Computed values

Calculations on RuCaSr2O6 [I4/m] with PBEsol yield a density of states within about 0.4 eV of the Fermi energy of 0.378 states/eV per atom, an electron spin polarization in an energy window around EF of 60.08 %, a maximum zone-centre vibrational frequency of the computational cell of 745.3 cm⁻¹ and a maximum site-projected spin moment of 1.056 Bohr magnetons.
Calculations on Ni2Pt2GeSi [P4mm] with PBEsol+DMFT yield a highest long-lived on-site d-electron moment in the paramagnetic (PM) phase of 0.000 Bohr magnetons, a largest instantaneous d-electron local moment of 0.955 Bohr magnetons and a quasiparticle mass enhancement 1/Z of 1.102.